First-principles data

| Compound | Space group | System | Method | Remark | Result |
|---|---|---|---|---|---|
| Cl diffusion in fcc Ir along the Σ3 (112) symmetric tilt grain boundary with tilt axis [1-10] | - | - | RPBE | the same calculation in r2SCAN missed its lab check | energy of the substitutional Cl above the most stable state of Cl there 0.00 eV; energy of the pair of substitutional Cl and a vacancy on Ir sites above the most stable state of Cl there 0.52 eV; energy of the Cl interstitial or interstitialcy above the most stable state of Cl there 1.95 eV |
| In-Ga-Zn oxide (amorphous, 1:4:1 metal atomic ratio) | - | Ga atom (bonded to 5 O; 3.66 Å from the defect) at an O vacancy holding two H (charge 0; as two H on metals; the missing O was bonded to 3 Ga; nearest metals Ga at 2.1 Å, Ga at 2.3 Å, Ga at 2.9 Å, Zn at 3.0 Å and Ga at 3.2 Å) | LAK on r²SCAN geometries | such values missed their lab check; a learned potential made the glass; includes a lasting rearrangement of the glass | quadrupole coupling C_Q of ⁷¹Ga -11.7 MHz |
| β-Si3N4(0001) with 6.0 NH2/nm² and 6.0 NH/nm² | - | loss peak (mostly the antisymmetric N-H stretch of weakly hydrogen-bonded NH2 bonded to Si) in the infrared difference spectrum (after less before, reacting groups only, field normal to the surface, 20 cm-1 line width) of the step N-H* + SiHCl3 → N-SiHCl2* + HCl, 1.5 nm² cell | r²SCAN+rVV10 | not checked against measurements; the product may have lower forms | infrared intensity lost (per cell, as that of one line of the same height) 3.7 km/mol |
| interstitial B at the Σ5 (210)[001] symmetric tilt grain boundary in CsCl-type NiAl | - | one B atom per 0.37 nm² of boundary, pulled along its normal at 0 K with the lateral lattice held, 88-site bicrystal 5.7 Å across at its narrowest with boundaries 14 Å apart, strain counted from the clean bicrystal's length | r2SCAN | not fully relaxed | radius of the largest void, to the nearest nucleus (at 21% strain) 3.1 Å; largest lateral slip between neighbouring atoms (at 21% strain) 2.6 Å |
| bare RuAl(110) surface | - | C atom (bonded to H and 2 C, and to Al and Ru of the surface; one of 2 alike) of intact adsorbed RuCp2, coverage 1.00 per nm² | PBEsol ΔSCF on r²SCAN+rVV10 geometries | its lab check passed, but had no case like this; partly dissociated, with a bond stretched by over 18%; at best metastable, as a reacted form is lower | core-level C 1s binding energy (from the Fermi level, calibrated to one measured line) 284.55 eV |
| organosilicate glass (SiCOH) with CH3/Si = 1 (Si22C22O33H66 model) | - | reaction Si-CH3 + HBr → Si-Br + CH4 of one molecule with one Si-CH3 bond, at one 1.84 Å bond picked as typical, with the attacked Si bonded to O at 1.63, O at 1.63, O at 1.63 and C at 1.84 Å, and the leaving C to 3 H and 1 Si at angles of 111°, 111° and 111° to the bond | transition-state theory on r²SCAN+rVV10 | not checked against measurements; the glass is a bond-switching model; may be several orders of magnitude too high; no tunnelling or back reaction | log10 of the rate constant in s⁻¹ (once the molecule is beside the bond, 25 °C) -16.8; log10 of the rate per bond in s⁻¹ (in equilibrium with the gas at 1 bar, 25 °C) -22.7 |
| interstitial F in amorphous In-Ga-Zn-O with an In:Ga:Zn atomic ratio of 1:3:2 | - | - | r2SCAN | a learned potential made the glass; not checked against measurements; a lower hop is often missed; one hop doesn't show how mobile it is | standard deviation over sites of the lowest single-hop barrier (charge -1, F moves to another place) 0.31 eV |
| hexagonal La2O3 | - | scandium substituting for lanthanum (Sc_{La}), charge +1, spin 1/2, about Cs symmetry | r²SCAN on HSE06 geometries | - | net spin on all the La atoms -0.02 electrons; net spin on all the O atoms 1.03 electrons; net spin on all the Sc atoms -0.01 electrons |
| third transition structure along the aqueous pathway for NH3-facilitated Si–N scission by water in silicon nitride modeled as a Si(NH2)(OH)2-NH2 cluster | - | 3 further explicit waters, etchant at 1 mol/L, associative path; at this point: Si-N breaks | B3LYP-D4/C-PCM | - | Si-N distance (bond to the leaving group) 2.725 Å; magnitude of the imaginary frequency 114 cm-1 |
| H loss from adsorbed N(CH3)2 to give CH3NCH2* and H* on the Co/Si termination of CoSi(100) in the presence of preadsorbed Si (12.8 atoms nm⁻²) | - | 1.17 nm² cell | harmonic transition-state theory on rev-vdW-DF2 | this method missed its lab check on clean surfaces' barriers; the barrier may be too high, as the path starts above the reactants' lowest state; the surface itself rearranges | log10 of the forward rate constant in s⁻¹ (200 °C) -1.9; log10 of the forward rate constant in s⁻¹ (300 °C) 0.8; log10 of the forward rate constant in s⁻¹ (400 °C) 2.7 |
| amorphous SiO2 with 1.4 free OH per nm² | - | etch step (*O)SiF3 + HF(g) + HF(g) → *OH + HF(g) + SiF4(g) (HF breaking the last Si-O back bond, with a second HF as the proton's relay; once the site has reacted with 2 HF), at the Si that starts bonded to F at 1.56, F at 1.57, F at 1.58 and O at 1.59 Å, whose 1.59 Å bond breaks, 1.45 nm² cell | RPBE//r²SCAN+rVV10 | r2SCAN+rVV10 missed its lab check on barriers; a lower path may exist; one patch of a glass that a learned potential made; one site of one small amorphous model; the barrier may be largely the molecule's release from another site; the surface is metastable, as it has a lower form | activation barrier (from the adsorbed state) 1.37 eV; transition-state energy (relative to the separated reactants) 0.89 eV; reverse barrier (from the adsorbed products) 1.29 eV |
| V_As defect in the vicinity of the interface between HfO2 and the In-terminated (001) surface of InAs | - | 1.9 Å into the InAs from interface 1, the upper cation-terminated (001) face of InAs against HfO2, at a site bonded to 4 In | TASK | one site in one model; one charge is only metastable; the same calculation in HSE06 missed its lab check | transition level above valence band of InAs (+3/+2) -0.03 eV |
| WC | P-6m2 | Pd migration by the vacancy mechanism, on W's site, paired with a vacancy of W, rich limits set by the pure elements or spontaneous vacancies, ignoring other compounds | optB86b-vdW on r²SCAN geometries | the same calculation in r2SCAN missed its lab check; diffusion in real samples may be far faster | activation energy of diffusion with equilibrium vacancies (W-rich) 9.57 eV; activation energy of diffusion with equilibrium vacancies (C-rich) 9.08 eV |
| MoP | P-6m2 | Ca on Mo's site | r2SCAN | not checked against measurements | solution energy (against bulk Ca and bulk Mo) 1.53 eV |
| wet-etch step in which aqueous H2F3⁻ breaks the Si-O bond of Si(OH)2-O in a Si(OH)2O(SiH2O)2 ring model of strained SiO2 | - | 3 further explicit waters, etchant at 1 mol/L, associative path | ωB97M-V/SMD//B3LYP-D4 | this method missed its lab check | gas-phase electronic part of the Gibbs energy barrier at 25 °C -66.5 kJ/mol; continuum solvation part of the Gibbs energy barrier at 25 °C 50.4 kJ/mol; zero-point part of the Gibbs energy barrier at 25 °C 9.7 kJ/mol; thermal enthalpy part of the Gibbs energy barrier at 25 °C -3.2 kJ/mol; entropic (-TΔS) part of the Gibbs energy barrier at 25 °C 62.3 kJ/mol |
| anatase TiO2 with 1 In for Ti and 1 Cl for O in 16 formula units | - | lowest arrangement found, stress-free, space group Pm, the ideal anatase cell's axes a ≤ b, single domain at 0 K and fixed strain | LDA | the same calculation in r2SCAN+rVV10 missed its lab check; the cell is polar, so this may be a frozen ferroelectric's response | mean static permittivity 58.0; static permittivity along a 78.7; static permittivity along b 69.8; static permittivity along c 25.4 |
| Si(100)-(2×1), with one H on each dimer atom, then modified (H replaced by I: 5.1 per nm²) | - | recoil ejection of SiI from the surface, kick along the outward normal to the group SiI as a whole, which has 3 Si-Si bonds to the surface and whose Si lies 2.35 Å below the highest atom, 1.18 nm² cell at 0 K | r2SCAN | Bader's method divides the host's own bonds unreliably | Bader charge of the kicked Si (before the kick) 0.51 e; mean Bader charge of the Si bonded to it (before the kick) 0.13 e |
| elementary step H2* → 2H* on Mo(321) in the presence of 2.7 CH2CHCH2* per nm² | - | 1.11 nm² cell | optB88-vdW//rev-vdW-DF2 | not checked against measurements | reaction energy (each species adsorbed separately) -1.11 eV |
| rhombohedral HfO2 (111) slab model (space group R3, No. 146, 5 cation layers, no substrate) | - | indexed on a 5.1 × 5.1 × 5.1 Å cell, with 2 × (O replaced by NH) on each face per 44 Å² cell, faces named by its polarization as cut | r²SCAN+rVV10 | not checked against measurements; the film left that phase as it relaxed, and what it became depends on the search | excess stress per face along the cell's 7.13 Å edge (positive if tensile) 4.14 N/m; excess stress per face perpendicular to the cell's 7.13 Å edge (positive if tensile) 4.93 N/m; magnitude of the shear excess stress per face along the cell's 7.13 Å edge 0.71 N/m |
| RhAl | Pm-3m | Os on Rh's site, rich limits set by the pure elements or spontaneous vacancies, ignoring other compounds | optB86b-vdW on r²SCAN geometries | not checked against measurements | solution energy (Rh-rich, Os from bulk Os) 0.87 eV; solution energy (Al-rich, Os from bulk Os) -0.86 eV |
| vapor-phase oxidative addition (OA) step RhH(PF3)3 + H2O → RhH2(OH)(PF3)3 | - | - | ωB97X-D3(BJ) | a species has a lower, rearranged form | Hirshfeld charge on the Rh in the product 0.14 e |
| Al1 Mo3 | Pm-3n | zirconium substituting for aluminum (Zr_{Al}) | optB86b-vdW on r²SCAN geometries | not checked against measurements | solution energy (against bulk Zr and bulk Al) 1.87 eV |
| Ge(100)-(2×1), with one H on each dimer atom | - | etch step (*Ge)2Ge(OH)2 + H2O(g) + H2O(g) → (*Ge)Ge(OH)3 + *GeH + H2O(g) (H2O breaking the Ge-Ge back bond, with a second H2O as the proton's relay; once the site has reacted with 1 H2O), 1.28 nm² cell | transition-state theory on r²SCAN+rVV10 | this method missed its lab check on barriers | log10 of the rate constant of crossing the barrier in s⁻¹ (from the adsorbed state, 25 °C) -22.9; log10 of the rate constant of crossing the barrier in s⁻¹ (from the adsorbed state, 250 °C) -8.0; log10 of the rate constant of crossing the barrier in s⁻¹ (from the adsorbed state, 600 °C) -0.1 |
| CH3C(CH2)CH3(ads) → CH3C(CH)CH3(ads) + H(ads) on Al-terminated D023-ZrAl3(110) | - | - | harmonic transition-state theory on RPBE//rev-vdW-DF2 | - | log10 of the forward rate constant in s⁻¹ (200 °C) -2.0; log10 of the forward rate constant in s⁻¹ (300 °C) 0.6; log10 of the forward rate constant in s⁻¹ (400 °C) 2.5; log10 of the backward rate constant in s⁻¹ (300 °C, per site at unit coverages) -1.2; log10 of the reaction probability per collision from the gas (300 °C) -16.5 |